- WB (tungsten monoboride), slab model of the (100) surface, about 10 Å thick, with Fe for the outermost W: r2SCAN net moment 0.4 μB per atom
- Sr₃NbFe₂O₉ (No. 164): PBEsol density of states within about 0.4 eV of the Fermi level 0.245 states/eV per atom, spin polarisation near the Fermi level -37.89 %, largest spin moment on one atom 2.713 μB
- MgCd4Se2Te3 (Cm), neutral Se-on-Te antisite (next to 3 Cd and 1 Mg), 30-atom cell, from the pure elements: LDA (remark: doubtful: it includes the strain energy of another functional's geometry) defect formation energy -0.4 eV
- TaSn₂ (No. 70), (010) face, 7.3 Å film: PET-OMAD-S (machine-learned potential) surface energy 1.4 J/m²